First-principles data

In-doped Si with a doping level of 10^17.15 cm⁻³ and a growth temperature of 1050 °C was studied in our DFT code (r2SCAN), where its log10 hole carrier concentration (cm-3) equals 17.02, its log₁₀ solid solubility (cm⁻³) equals 17.96 and its μ − μ_sat equals -0.218 eV.
CuInSe2, doped with 10^18 cm⁻³ Li, grown at 600 °C with anion share 1 and copper share 0.7 was studied in VASP (PBEsol), where its log10 hole carrier concentration (cm-3) equals 20.89, its acceptor energy level equals 0.0386 eV, its common logarithm of the compensating charge per cubic centimetre equals 20.02 and its μ − μ_sat equals -0.676 eV.